Substitutional bromine on the tellurium site in Hf3SSe4Te in P3m1, #156 (1 in every 4 substituted) was studied in PBE+D3(BJ), where its substitution energy equals -1.0 eV.
Within PBE, substitutional chlorine on the sulfur site in lead sulphide in I4/mmm, #139 ((001)-oriented, in-plane biaxial strain of -0.5%, 1 of 16 sites doped) is found to have a substitution energy of -0.2 eV.
Substitutional arsenic on the selenium site (4-fold site) in zirconium diselenide in P2_1/c, #14 (1 in every 16 substituted) was studied in r2SCAN+rVV10 (remark: doubtful: it includes the strain energy of another functional's geometry), where its substitution energy equals 2.0 eV.
Within LDA, substitutional nitrogen on the oxygen site in CaCl2-type germanium oxide ((100)-oriented, in-plane biaxial strain of -1%, 1 of 16 sites doped) (remark: doubtful: it includes the strain energy of another functional's geometry) is found to have a substitution energy of 4.2 eV.
Substitutional antimony on the sulfur site (site 1 of 3) in zinc(II) sulfide in R3m, #160 (1 in every 12 substituted) was studied in PBEsol+D3, where its substitution energy equals 3.7 eV.
Within PBE, O substituting for N (site 3 of 6) in InGa4YN6 in P3m1 (1 in 18) (remark: doubtful: it includes the strain energy of another functional's geometry) is found to have a substitution energy of -1.7 eV.
Within SevenNet-l3i5 (machine-learned potential), substitutional selenium on the tellurium site in a sheet of tungsten telluride (1 in every 24 substituted) is found to have a substitution energy of -0.9 eV.
Within r2SCAN+rVV10, substitutional bismuth on the molybdenum site in TiNb2MoN4 in P-6m2, #187 (1 in every 4 substituted) (remark: doubtful: it includes the strain energy of another functional's geometry) is found to have a substitution energy of 6.6 eV.
Si substituting for Al in InAlO3 in R3c (1 in 8) was studied in r2SCAN+SOC, where its substitution energy equals 3.0 eV.
Substitutional carbon on the nitrogen site (next to 4 In and 2 Sc) in Sc2InN3 in I4/mmm, #139 (1 in every 15 substituted) was studied in SevenNet-0 (machine-learned potential), where its substitution energy equals 2.3 eV.
Substitutional oxygen on the nitrogen site in strontium nitride chloride in R-3m, #166 (1 in every 7 substituted) was studied in MACE-MPA-0 (machine-learned potential), where its substitution energy equals -3.3 eV.
Substitutional lanthanum on the strontium site in cubic strontium titanium oxide in Pm-3m, #221 (1 in every 8 substituted) was studied in MACE-MPA-0 (machine-learned potential) (remark: doubtful: the cell's symmetry or starting geometry may have kept it from a lower structure), where its substitution energy equals -1.5 eV.